Simulation summary

Formula; Symmetry; System; Method; Result
MoVS3Te; P-6m2; neutral S-on-Te antisite, 36-atom cell; rVV10; "density of states within about 0.4 eV of the Fermi energy 0.377 states/eV per atom; spin polarization P close to the Fermi level -29.83 %; cell spin magnetic moment 4.695 μB; max. atomic spin moment ms 0.753 μB"
BaCo2S3; Cmcm, #63; sulfur-site bromine (4-fold site), 1 out of 12; hybrid DFT (HSE06); "density of states within about 0.4 eV of the Fermi energy 0.006 states/eV per atom; cell spin magnetic moment 23 μB; max. atomic spin moment ms 2.421 μB"
CaPt4Ag; F-43m, #216; neutral interstitial hydrogen atom, 24-site supercell; SCAN; density of states within about 0.4 eV of the Fermi energy 0.513 states/eV per atom
Nb4Sn3; I4/mmm, #139; -; vdW-DF3-opt2; density of states within about 0.4 eV of the Fermi energy 0.591 states/eV per atom
Ta4AuC3; P63/mmc, #194; gold-site indium, 16.7% In substitution; DFT-PBEsol; density of states within about 0.4 eV of the Fermi energy 0.363 states/eV per atom
Ti3Co5B2; P4/mbm; neutral Co-on-B antisite, 40-atom cell; r²SCAN+rVV10; density of states within about 0.4 eV of the Fermi energy 0.497 states/eV per atom
Ru6Pt; C2/m; -; HSEsol; density of states within about 0.4 eV of the Fermi energy 0.788 states/eV per atom
La4GeP2; Cmcm, #63; -; hybrid DFT (HSE06); density of states within about 0.4 eV of the Fermi energy 0.549 states/eV per atom
Sc2BiS; Pmmn, #59; -; hybrid DFT (HSE06); density of states within about 0.4 eV of the Fermi energy 0.402 states/eV per atom
MoSi5C6; P3m1, #156; -; DFT-PBEsol; density of states within about 0.4 eV of the Fermi energy 0.185 states/eV per atom
Co5Ge; Cmmm, #65; neutral cobalt vacancy (site 3 of 3), 36-site supercell; r²SCAN+rVV10; "density of states within about 0.4 eV of the Fermi energy 0.722 states/eV per atom; spin polarization P close to the Fermi level -55.01 %; cell spin magnetic moment 49.6 μB; max. atomic spin moment ms 1.867 μB"
PdAuO2; P63/mmc, #194; neutral gold antisite on the palladium site, 32-site supercell; hybrid DFT (HSE06); density of states within about 0.4 eV of the Fermi energy 0.400 states/eV per atom